First-principles data

HSE run on Mg2SnGeN4 (space group Pmn21), Ni on Sn's site finished: transition level above valence band (+1/0) = 0.18 eV, transition level below conduction band (+1/0) = 2.55 eV, transition level above valence band (0/-1) = 0.94 eV, transition level below conduction band (0/-1) = 1.79 eV, transition level above valence band (-1/-2) = 2.65 eV, transition level below conduction band (-1/-2) = 0.09 eV
r²SCAN run on monoclinic HfO2 (space group P21/c), Mg–N complex (Mg_Hf–N_O) (remark: Mg_Hf–N_O(+3) has rearranged away from the named sites) finished: transition level above valence band (+3/+2) = 0.39 eV
r²SCAN with HSE06 band edges run on Sr3P6O6N8 (space group P-3), Si on N's site, site 6g at 0.03 0.33 0.39 finished: transition level above valence band (+3/+2) = 0.54 eV, transition level below conduction band (+3/+2) = 5.47 eV, transition level above valence band (+2/+1) = 1.13 eV, transition level below conduction band (+2/+1) = 4.88 eV, transition level above valence band (+1/0) = 2.59 eV, transition level below conduction band (+1/0) = 3.43 eV
DD-RSH-CAM run on 6H-MgRbF3, missing F atom, site multiplicity 6, Wyckoff letter h, frac. coords 0.52 0.04 0.25 (remark: further charges may be stable) finished: transition level above valence band (+1/0) = 10.36 eV, transition level below conduction band (+1/0) = 3.23 eV, transition level above valence band (0/-1) = 11.91 eV, transition level below conduction band (0/-1) = 1.69 eV
DD-RSH-CAM run on ScLi2IO6 (space group R3), missing O atom, 9b (0.05, 0.68, 0.29) (remark: further charges may be stable) finished: transition level above valence band (+2/+1) = 3.13 eV, transition level below conduction band (+2/+1) = 3.39 eV, transition level above valence band (+1/0) = 3.37 eV, transition level below conduction band (+1/0) = 3.14 eV
HSE run on RuPSe (space group P21/c), F on Se's site finished: transition level above valence band (+1/0) = 0.14 eV, transition level below conduction band (+1/0) = 0.68 eV, transition level above valence band (0/-1) = 0.56 eV, transition level below conduction band (0/-1) = 0.26 eV
r²SCAN+rVV10 with HSE06 band edges run on ThCuTlSe3 (space group Cmcm), Cu on the Th site (remark: further charges may be stable) finished: transition level above valence band (+1/-1) = 0.23 eV, transition level below conduction band (+1/-1) = 2.03 eV, transition level above valence band (-1/-2) = 0.80 eV, transition level below conduction band (-1/-2) = 1.46 eV, transition level above valence band (-2/-3) = 0.85 eV, transition level below conduction band (-2/-3) = 1.41 eV
DD-RSH-CAM run on BiIrSe (space group P213), Cl on Se's site (remark: further charges may be stable) finished: transition level above valence band (+1/0) = 1.01 eV, transition level below conduction band (+1/0) = 0.00 eV
r²SCAN with HSE06 band edges run on Sn7GeO16 (space group Immm), substitutional Sb on the Sn site, Wyck. 2a, frac. coords. 0 0 0 (remark: Its formation energy is below zero at every Fermi level, so either the crystal takes up this defect in bulk, or a competing phase that would limit it isn't listed) finished: transition level above valence band (+1/0) = 2.81 eV, transition level below conduction band (+1/0) = 0.02 eV
HSE run on MgAl2O4 (space group Cmcm), interstitial Mg (remark: further charges may be stable) finished: transition level above valence band (+2/+1) = 5.93 eV, transition level below conduction band (+2/+1) = 1.19 eV
DD-RSH-CAM run on Y2Ba3O6 (space group I4/mmm), missing O atom, 8g (0, 0.5, 0.08) (remark: further charges may be stable) finished: transition level above valence band (+2/+1) = 3.85 eV, transition level below conduction band (+2/+1) = 1.48 eV, transition level above valence band (+1/0) = 4.56 eV, transition level below conduction band (+1/0) = 0.77 eV
r²SCAN with HSE06 band edges run on CdHgMg2S4 (space group I-42m), substitutional Al on the Mg site finished: transition level above valence band (+1/0) = 2.55 eV, transition level below conduction band (+1/0) = 0.04 eV
r²SCAN with HSE06 band edges run on CuBSe2 (space group Pna21), substitutional Cr on the Cu site (remark: further charges may be stable) finished: transition level above valence band (+1/0) = 0.67 eV, transition level below conduction band (+1/0) = 1.93 eV
r²SCAN+rVV10 with HSE06 band edges run on trigonal SbI3, substitutional Te on the Sb site finished: transition level above valence band (+1/0) = 1.20 eV, transition level below conduction band (+1/0) = 1.41 eV, transition level above valence band (0/-1) = 1.34 eV, transition level below conduction band (0/-1) = 1.27 eV
r²SCAN with HSE06 band edges run on Al3GaN4 (space group Cm), missing N atom, Wyck. 2a, frac. coords. 0.44 0 0.76 finished: transition level above valence band (0/-1) = 4.29 eV, transition level below conduction band (0/-1) = 0.60 eV
r²SCAN+rVV10 with HSE06 band edges run on SbAsSe3 (space group Pnma), As vacancy finished: transition level above valence band (+1/-3) = 0.40 eV, transition level below conduction band (+1/-3) = 0.54 eV